Simulation summary

With LDA (VWN), we obtain for Ag$_6$InSn [P4/mmm, #123] (remark: doubtful) a density of states within about 0.2 eV of the Fermi level of 0.346 states/eV per atom.
With r2SCAN+rVV10, we obtain for Fe$_2$PCl [P4mm, #99] (uniaxial [110] strain of +2%, laterally clamped) a density of states within about 0.2 eV of the Fermi level of 0.547 states/eV per atom, a mean Fermi velocity of 3.120 10⁵ m/s, a spin polarisation near the Fermi level of -3.62 % and a largest spin moment on one atom of 2.645 μB.
Calculations on CaZn$_2$Sb$_2$ [P-3m1, #164] with LDA yield a density of states within about 0.2 eV of the Fermi level of 0.055 states/eV per atom.
Calculations on MgGe$_2$SnO$_5$ [P3m1, #156] with rVV10 yield a density of states within about 0.2 eV of the Fermi level of 0.086 states/eV per atom.
Calculations on CoNi3O4 [Cmmm] (+1% uniaxial strain along [001]) with GGA-PBE yield a density of states within about 0.2 eV of the Fermi level of 0.664 states/eV per atom, a spin polarisation near the Fermi level of -32.86 %, a largest spin moment on one atom of 2.468 μB, an energy relative to the unstrained cell of 0.169 meV/atom and a uniaxial stress, positive in tension of 1.150 GPa.
With vdW-DF2, we obtain for ordered Zr$_{0.25}$Hf$_{0.75}$Si [Pmm2, #25] (6 GPa) a density of states within about 0.2 eV of the Fermi level of 0.414 states/eV per atom.
Calculations on CrBiMoSb$_3$ [Pm, #6] (uniaxial strain ε = +2.4% along [100]) with LDA yield a density of states within about 0.2 eV of the Fermi level of 0.964 states/eV per atom, a spin polarisation near the Fermi level of -19.80 % and a largest spin moment on one atom of 2.486 μB.
Calculations on rock-salt InSe [Fm-3m] with LDA yield a density of states within about 0.2 eV of the Fermi level of 0.516 states/eV per atom and a mean Fermi velocity of 8.234 10⁵ m/s.